Compound & System & Theory & Remark & Log10 of the defect's diffusivity in cm²/s (charge +1, at 100 °C) & Log10 of the defect's diffusivity in cm²/s (charge +1, at 200 °C) & Log10 of the defect's diffusivity in cm²/s (charge +1, at 300 °C) & Log10 of the defect's diffusivity in cm²/s (charge +1, at 400 °C) \\
\hline
interstitial hydrogen in amorphous InGaZnO$_4$ quenched at 270 K/ps & mean over samples & HISS + transition-state theory with r2SCAN prefactors & a learned potential made the glass; the activation energy is too high, to judge by measurements & -20.0 & -16.0 & -13.4 & -11.6 \\